DFT results

HSE06+SOC predicts that holes in monoclinic LiInSi₂O₆ in C2/c, No. 15 has a highest power factor normalised by the relaxation time at 300 K of 11 ×10¹⁰ W/(m K² s), a highest power factor normalised by the relaxation time at 600 K of 17 ×10¹⁰ W/(m K² s) and a highest power factor normalised by the relaxation time at 900 K of 19 ×10¹⁰ W/(m K² s). r2SCAN+SOC gives holes in Rh2(SO4)3 in R-3 (remark: The holes are so heavy that they may hop rather than move in bands, which the calculation assumes) a highest power factor normalised by the relaxation time at 300 K of 3.9 ×10¹⁰ W/(m K² s), a highest power factor normalised by the relaxation time at 600 K of 4.3 ×10¹⁰ W/(m K² s) and a highest power factor normalised by the relaxation time at 900 K of 4.6 ×10¹⁰ W/(m K² s).